Calculated properties

We ran r2SCAN on r2SCAN+rVV10 geometries on a surface O atom (bonded to 3 Al, and to Si of the adsorbate; 2.7 Å below the adsorbate-free surface's top heavy atom; one of 3 alike) beside the adsorbed product of the step O-H* + SiH3(NiPr2) → O-SiH3* + HNiPr2 on chlorinated α-Al$_{2}$O$_{3}$(0001) (5.1 terminal Cl/nm², 5.1 bridging OH/nm²) (θ = 0.73 nm⁻²) (remark: the product may have lower forms) and found that its atoms-in-molecules (AIM) charge on O in the ground state is -1.69 e, its Bader charge on O in the core-hole state, including the charge of the hole is -0.99 e and its range of initial-state O 1s core-level shifts among like atoms (max − min) is 0.18 eV. We ran LAK on r2SCAN geometries on an In atom (bonded to 6 O; to 5 O without the defect; 3.76 Å from the defect) at interstitial H (charge -1; as H on metal; nearest metals Zn at 1.8 Å, In at 1.9 Å, In at 2.9 Å, In at 3.3 Å and In at 3.4 Å) in In-Ga-Zn oxide (amorphous, 10:1:1 metal atomic ratio) (remark: such values missed their lab check, which had only other elements; a learned potential made the glass; the structure isn't a minimum in HSE06; usually not the lowest form at this charge) and found that its ¹¹⁵In quadrupolar coupling constant C_Q is 168 MHz. When PFO(ads) → PF(ads) + O(ads) on the Pt(111) surface is calculated with optB88-vdW//rev-vdW-DF2 (remark: the same calculation in rev-vdW-DF2 missed its lab check), the reaction barrier measured from the adsorbed reactant is 1.97 eV. We ran HSE06 (relaxed in HSE06) on O interstitial in 3:2:1 (In:Ga:Zn) amorphous In-Ga-Zn oxide (averaged over sites) (remark: a learned potential made the glass; not checked against measurements; it may sooner change its charge at some sites; a lower hop is often missed) and found that its lowest single-hop barrier (charge -2, the spare oxide ion moves on) is 0.78 eV.